Calculated properties

SiO2 (amorphous, dried, strained exposed Si, 1.4 free OH/nm²), reaction Ru(tmm)(CO)3 → Ru(tmm)(CO)2* + CO (Ru(tmm)(CO)3 = tricarbonyl(trimethylenemethane)ruthenium) at a full inhibitor layer of aniline (bound by aniline → C6H6N* + H*; 1.4 per nm²), less one molecule per cell,, lateral cell area: 1.45 nm²; optB88-vdW//r²SCAN+rVV10 (remark: not checked against measurements; an unconfirmed saddle; one patch of a glass that a learned potential made; the slab has a lower form); transition-state level, with the zero of energy at the separated reactants 0.91 eV; activation barrier from the adsorbed state 1.75 eV; shift of the transition-state energy by the inhibitor, inhibited less uninhibited surface, each at its best site -0.07 eV